Simulation summary

[r2SCAN] Sn4Rh3NiCa2 in P-4m2, #115: mean Bader basin volume (Ca) = 14.7 Å³, mean Bader basin volume (Ni) = 17.4 Å³, mean Bader basin volume (Rh) = 24.4 Å³, mean Bader basin volume (Sn) = 22.8 Å³
[r2SCAN] GaSrGeH in P3m1, #156: mean Bader basin volume (Sr) = 19.2 Å³, mean Bader basin volume (Ga) = 18.4 Å³, mean Bader basin volume (Ge) = 30.3 Å³, mean Bader basin volume (H) = 8.8 Å³
[r2SCAN+U+rVV10] CsNaCoI4 in P21/m: mean Bader basin volume (Cs) = 40.6 Å³, mean Bader basin volume (Na) = 11.2 Å³, mean Bader basin volume (Co) = 14.9 Å³, mean Bader basin volume (I) = 53.2 Å³
[r2SCAN] ZnNb4C2S in P-6m2, #187: mean Bader basin volume (Nb) = 13.1 Å³, mean Bader basin volume (Zn) = 19.5 Å³, mean Bader basin volume (C) = 11.5 Å³, mean Bader basin volume (S) = 17.9 Å³
[r2SCAN+rVV10] GaMn2NaSe4 in Pmn21, #31: mean Bader basin volume (Na) = 10.1 Å³, mean Bader basin volume (Mn) = 15.6 Å³, mean Bader basin volume (Ga) = 14.4 Å³, mean Bader basin volume (Se) = 37.4 Å³
[r2SCAN] ordered Hf0.5Ti1.5N in P-3m1, #164: mean Bader basin volume (Hf) = 19.3 Å³, mean Bader basin volume (Ti) = 12.2 Å³, mean Bader basin volume (N) = 11.5 Å³
[r2SCAN] YMg4Cu in Cmmm: mean Bader basin volume (Y) = 18.5 Å³, mean Bader basin volume (Mg) = 18.5 Å³, mean Bader basin volume (Cu) = 39.7 Å³
[r2SCAN] Pd3La3Si in C2/m, #12: mean Bader basin volume (La) = 23.7 Å³, mean Bader basin volume (Pd) = 26.3 Å³, mean Bader basin volume (Si) = 18.9 Å³